First-principles data

At the HSE06 level, monoclinic H₂B₂P₂O₇ (C2/c) shows a calculated direct gap Eg^dir of 8.39 eV.
At the r2SCAN, of the electrons alone, at long wavelengths level, monoclinic Ti₃O₄(OH)₄ (C2) shows a n of 2.266 and a birefringence Δn of 0.247.
At the r2SCAN level, monoclinic TaW₂Al₈ (C2/m) shows a root mean square Fermi velocity of 2.28 10⁵ m/s.
At the HSE06 level, PrLuO3 (Pnma) (remark: 4f levels left out) shows a calculated energy gap of 6.17 eV.
According to r2SCAN+D4, monoclinic Ga₂Se₅ (P2₁) has a V/N of 28.4 A^3/atom.
According to r2SCAN+D4, rhombohedral HgUO₄ (R3̄m) has a formation enthalpy of -2.29 eV atom⁻¹.
At the r2SCAN+rVV10 level, BaZnSb8 (P4/nmm) shows a planar-surface αs of 17 %, a −ε1/ε2 at 633 nm of 2.13, a reflectivity at 633 nm of 88 %, a visible light transmittance of a film 10 nm thick of 25 %, a polarization-dependent reflectance difference (633 nm) of 2 points and an intermediate principal plasma energy normalized to the largest of 1.
At the r2SCAN+rVV10 level, orthorhombic PbI₂ (plumbous iodide) (Pbcn) shows a formation enthalpy of -0.69 eV atom⁻¹. In the lab, PbI2 (P-3m1) shows a formation enthalpy of -175.48 kJ/mol (298 K).
According to r2SCAN, hexagonal Sr₂Pd₂SiP (P6̄m2) has a magnetic moment per atom of 0.00 μ_B/atom.
At the r2SCAN level, Hf2Nb4Ag (I4/mmm) shows a calculated energy gap of 0.00 eV.
At the HSE06 level, trigonal As₂PTe₃I₃ (P31m) shows a calculated direct gap Eg^dir of 1.40 eV.
According to r2SCAN+rVV10, monoclinic Nb₃Se₅Br₇ (P2₁/m) has a calculated Kane parameter Ep for the transition across the lowest direct bandgap of 0.00 eV.
At the HSE06 level, monoclinic K₂CN₂ (dipotassium cyanamide) (C2/m) shows a calculated energy gap of 4.61 eV.
At the r2SCAN, for one domain at 0 K level, orthorhombic B₂O₃ (diboron trioxide) (Fdd2) shows an abs(d33) of 2.2 pC/N.
According to evGW0, hexagonal GeTe (germanium(II) telluride) (P6₃mc) has a calculated energy gap of 1.61 eV. In the lab, GeTe (R3m) shows an optical gap of 0.8 eV (crystalline, approximate absorption edge, probably Burstein-shifted above the true gap).
According to r2SCAN, rhombohedral Ba₂Bi (R3̄m) has a maximum local magnetic moment of 0.06 μ_B, a magnetization of 0.06 T, a modulus of the electron spin polarization P(EF) of 61 % and an E(lowest non-FM order) − E(FM) of 22 meV per magnetic atom.
According to phonons alone in r2SCAN, at 300 K, trigonal InRhTe₂ (P3̄m1) has an electron MFP at 300 K from r²SCAN of 7.8 nm.
According to r2SCAN, rhombohedral LiIr (R3m) has an electron-phonon resistivity at 300 K of 9.9 μΩ·cm.
At the HSE06 level, tetragonal ZrO₂ (zirconium(IV) oxide) (P4₂/nmc) shows a calculated energy gap of 5.68 eV. Experiment gives it a band gap of 5.8 eV (tetragonal).
At the HSE06 level, orthorhombic Nb₂Pt₃Se₈ (Pbam) shows a calculated energy gap of 1.02 eV.
At the r2SCAN+rVV10 level, tetragonal KGe₂Br₅ (I4/mcm) shows a magnetic moment per atom of 0.00 μ_B/atom.
At the r2SCAN+rVV10 level, orthorhombic Cs₂HgTe₂ (Ibam) shows a magnetic moment per atom of 0.00 μ_B/atom.
At the HSE06 level, monoclinic NaIn(CO₃)₂ (C2/c) shows a magnetic moment per atom of 0.00 μ_B/atom.
At the a learned potential, harmonic, on a structure that the potential relaxed and DFT didn't level, monoclinic HgI₄ (C2/c) shows a MLIP-predicted lowest ω_opt(Γ) (< 0 if imaginary) of 11 cm⁻¹, a MLIP highest zone-center phonon frequency without the non-analytical correction of 160 cm⁻¹, a minimum phonon frequency over cell-doubling q-points with a machine-learned interatomic potential (negative values denote imaginary frequencies) of 6 cm⁻¹ and a maximum phonon frequency (machine-learning potential) of 166 cm⁻¹.